Sr3In4Al2 (C2/m)
functional: MACE-MPA-0 (machine-learned potential)
G_VRH: 21.47 GPa
E_VRH: 53.62 GPa
Hill-averaged Poisson ratio: 0.249
longitudinal wave velocity of the polycrystalline aggregate: 3.632 km s⁻¹
isotropic aggregate V_S: 2.100 km s⁻¹
Θ_D (elastic): 224.8 K

RhCuSe4 (P2/m)
functional: PET-OMat-S (machine-learned potential)
G_VRH: 28.80 GPa
E_VRH: 71.40 GPa
Hill-averaged Poisson ratio: 0.240
longitudinal wave velocity of the polycrystalline aggregate: 3.615 km s⁻¹
isotropic aggregate V_S: 2.115 km s⁻¹
Θ_D (elastic): 254.2 K

AuAlSeS (Cm)
functional: HISS
G_VRH: 30.37 GPa
E_VRH: 81.08 GPa
ω_max(Γ) of the simulation cell: 455.7 cm⁻¹
E_mix (ref. AuAlS2 and AuAlSe2, both R-3m): 6.846 meV atom⁻¹
Hill-averaged Poisson ratio: 0.335
longitudinal wave velocity of the polycrystalline aggregate: 4.284 km s⁻¹

Sc2Se2Te (Immm)
functional: r2SCAN meta-GGA
G_VRH: 30.69 GPa
E_VRH: 75.64 GPa
Hill-averaged Poisson ratio: 0.232
longitudinal wave velocity of the polycrystalline aggregate: 4.370 km s⁻¹
isotropic aggregate V_S: 2.580 km s⁻¹
Θ_D (elastic): 283.5 K